Calculated properties

At the RPBE-D3//r2SCAN+rVV10 level, SiMe3F adsorbed on bare monoclinic HfO2(-111) (coverage 0.76 per nm², reacted: split into SiC3H9 (on O) and F (on Hf), 1 Si-F bond opened) (remark: not checked against measurements; other products may be lower) shows a reactive adsorption energy from the gas (negative if exothermic) of -1.70 eV.
According to HSE06 on r2SCAN geometries, an O atom (neighbours Ga at 2.06 Å (which has 4 O), In at 2.18 Å (5 O), In at 2.18 Å (6 O), In at 2.21 Å (6 O); 3.72 Å from the defect) at an O vacancy holding one H (charge -1; as H on metal; the missing O was bonded to 4 In; nearest metals In at 2.0 Å, In at 2.5 Å, In at 2.5 Å, Ga at 2.7 Å and In at 3.2 Å) in a-In–Ga–Zn–O with cation ratio In:Ga:Zn = 10:1:1 (remark: such values missed their lab check; a learned potential made the glass; it may ionize in a larger cell; metals trap two of the electrons, and in HSE06 such forms are almost never as stable as charge +1; includes a lasting rearrangement of the glass) has a quadrupole coupling C_Q of ¹⁷O of -2.00 MHz and a field-gradient asymmetry η of 0.47.
According to r2SCAN meta-GGA, an In atom (bonded to 5 O at 2.06 to 2.16 Å) in a-In–Ga–Zn–O with cation ratio In:Ga:Zn = 3:2:1 (quenched, defect-free, sample ID 6) (remark: such values missed their lab check, which had only other elements; a learned potential made the glass) has a quadrupole coupling C_Q of ¹¹⁵In of 166 MHz and a field-gradient asymmetry η of 0.79.
According to r2SCAN meta-GGA, a Zn atom (bonded to 4 O; 3.86 Å from the defect) at an O vacancy holding two H (charge 0; as two H on metals; the missing O was bonded to 3 In and 1 Zn; nearest metals In at 2.2 Å, Zn at 2.2 Å, In at 2.3 Å, In at 2.5 Å and Ga at 3.2 Å) in a-In–Ga–Zn–O with cation ratio In:Ga:Zn = 4:1:1 (remark: not checked against measurements; a learned potential made the glass; with the core hole its sign may differ) has an initial-state Zn 1s binding-energy shift (relative to its element's mean in the defect-free film) of 0.06 eV and an initial-state Zn 1s binding-energy shift (relative to the same atom without the defect) of 0.07 eV.